Simulation summary

diamond-cubic germanium [Fd-3m], Si-Bi pair (Si_Ge–Bi_Ge), at the measured lattice, charge +1, C3v symmetry, local vibrational mode: the 2nd highest of 2, mainly a stretch of Bi-Si by r2SCAN → ν_harm 344 1/cm, harmonic vibrational frequency (64-site supercell, single k-point) 335 1/cm, harmonic LVM frequency ω with ³⁰Si instead of ²⁸Si as the defect Si atom 334 1/cm
α-cristobalite SiO2(101) with 4.9 single silanols per nm², band of the Si-O stretch of OH bonded to Si (mixed with the bend of OH bonded to Si; motion of the slab's own bonds; the lower in wavenumber of 2 such; 2 modes per cell) at the reacting site after the step O-HfBr3* + H2O → O-HfBr2(OH)* + HBr (earlier: HfBr4 binds at O-H and loses Br as HBr), 1.6 nm² cell by rev-vdW-DF2 (remark: such values missed their lab check in r2SCAN+rVV10; the product may have lower forms) → intensity-weighted ⟨ν̃_harm⟩ 875 1/cm
uncovered (0001) face of ruthenium, band of the torsion of CH3 bonded to three Ru (one mode per cell) at the reacting site after the step OMe* → O* + CH3* (earlier: OMe is adsorbed alone), lateral cell size 1.0 nm² by rev-vdW-DF2 (remark: such values missed their lab check in r2SCAN+rVV10; the product may have lower forms) → ν̃_harm 469 1/cm
amorphous InGaZnO4 with 6.9 OH/nm², band of the O-H stretch of OH bonded to Al and In (one mode per cell) at the reacting site before the step O-H* + O-AlMe2* → (O)2AlMe* + CH4 (earlier: AlMe3 monomer binds at O-H and loses Me as CH4), lateral cell size 1.2 nm² by rev-vdW-DF2 (remark: such values missed their lab check in r2SCAN+rVV10; one small patch, and a learned potential made the glass) → ν̃_harm 3704 1/cm
otherwise H-covered Si(110), band of the rock of CH3 bonded to Ga (mixed with the rock of CH3 bonded to Si; the highest in wavenumber of 3 such; one mode per cell) at the reacting site after the step Ga(CH3)3(g) → Ga(CH3)2* + CH3* (at two bonded surface atoms (bare Si and bare Si)), 1.3 nm² cell by r2SCAN+rVV10 (remark: the product may have lower forms) → ν̃_harm 773 1/cm, harmonic frequency of the deuterated isotopologue (D replacing H) 601 1/cm
amorphous Si3N4 with 4.3 F and 4.3 NH per nm², band of the Si-N stretch of NH bonded to two Si (mixed with the Si-F stretch of F bonded to Si; one mode per cell), lateral cell size 1.2 nm² by rev-vdW-DF2 (remark: such values missed their lab check in r2SCAN+rVV10; one small patch, and a learned potential made the glass) → ν̃_harm 906 1/cm
HfO2 [Pca21], C on O's site next to Sc on Hf's site, charge +3, at a 3-fold site of O, C1 symmetry, local vibrational mode: the 2nd highest of 3, an asymmetric O-C-O stretch by r2SCAN (remark: its lab check passed, but had no case like this) → ν_harm 1165 1/cm, harmonic LVM frequency (defect carbon as ¹³C instead of ¹²C) 1136 1/cm, harmonic LVM frequency with one ¹⁶O located 1.33 Å from the defect C replaced by ¹⁸O 1149 1/cm
(0001)-oriented α-Al2O3 with a hydroxylated surface (15.3 bridging OH sites/nm²), band of the Hf-O stretch of O bonded to two Al and Hf (mixed with the Al-O stretch of O bonded to two Al and Hf; one mode per cell) at the reacting site after the step O-H* + HfI4 → O-HfI3* + HI, lateral cell size 1.4 nm² by PBEsol (remark: such values missed their lab check in r2SCAN+rVV10; the product may have lower forms) → ν̃_harm 752 1/cm
4H-silicon carbide, vacancy-P pair (V_Si–P_Si), 4H polytype, charge -2, C1 but nearly Cs symmetry, local vibrational mode: the 2nd highest of 3 found about its light atoms, mostly of atoms other than the defect's P, in a phonon gap by r2SCAN (remark: its lab check passed, but had no case like this) → ν_harm 720 1/cm
bare Mo(110), band of the antisymmetric C-H stretch of CH3 bonded to C (mixed with the antisymmetric C-H stretch of CH2 bonded to C and Zn; the 2nd highest in wavenumber of 3 such; one mode per cell) at the reacting site after the step ZnEt2 → ZnEt* + Et*, 1.1 nm² cell by rev-vdW-DF2 (remark: such values missed their lab check in r2SCAN+rVV10; the product may have lower forms) → ν̃_harm 2983 1/cm
clean Si0.25Ge0.75(001)-2×1, band of the symmetric C-H stretch of CH3 bonded to Si (one mode per cell) at the reacting site after the step SiH3CH3(g) → SiH2CH3* + H* (at the two atoms of one dimer (bare Si and bare Si)), lateral cell size 2.5 nm² by rev-vdW-DF2 (remark: the product may have lower forms) → ν̃_harm 2932 1/cm
disilicon dinitride oxide [Cmc21], B-on-Si substitution, charge +1, C1 symmetry, local vibrational mode: the highest of 3, in a phonon gap by r2SCAN (remark: its lab check passed, but had no case like this) → ν_harm 851 1/cm, harmonic vibrational frequency with the defect's ¹¹B replaced by ¹⁰B 859 1/cm
zinc-blende boron arsenide, H-As pair (H_i–As_B), charge +1, C3v symmetry, local vibrational mode: the highest of 2, mainly a stretch of As-H by HSE06 at r2SCAN's lattice (remark: the cell may be too small) → harmonic vibrational frequency (64-site supercell, single k-point) 2067 1/cm
uncovered (111) face of iridium, band of the antisymmetric C-H stretch of CH2 bonded to C and Ir (one mode per cell) at the reacting site after the step Pt(MeCp)Me3 → C9H15Pt* + H* (Pt(MeCp)Me3 dissociates at a C-H bond of the ring's methyl), lateral cell size 1.0 nm² by rev-vdW-DF2 (remark: such values missed their lab check in r2SCAN+rVV10; the product may have lower forms) → ν̃_harm 3049 1/cm
wurtzite GaN [P63mc], Ge on Ga's site next to P on N's site, charge +1, Cs symmetry, local vibrational mode: the highest of 3, mainly a stretch of Ge-P, in a phonon gap by HSE06 at r2SCAN's lattice (remark: its lab check passed, but had no case like this) → ν_harm 503 1/cm
W(110) with 0.5 ML O in threefold hollows, (2×1), band of the rock of CH3 bonded to N (the highest in wavenumber of 3 such; one mode per cell) at the reacting site after the step SiMe3(NMe2) → SiMe3* + NMe2*, lateral cell size 1.1 nm² by r2SCAN+rVV10 (remark: such values missed their lab check in r2SCAN+rVV10; the product may have lower forms) → ν̃_harm 1205 1/cm, harmonic frequency of the deuterated isotopologue (D replacing H) 1060 1/cm